First-principles data

Crystal; Space group; System; Functional; Mean isomer shift against InSb [mm/s]
tetragonal Sr2Cu4Sb3As; #115; 121Sb Mössbauer parameters; r²SCAN; 0.95
monoclinic AlSb3Se6; #11; 121Sb Mössbauer parameters; r2SCAN+rVV10; -6.62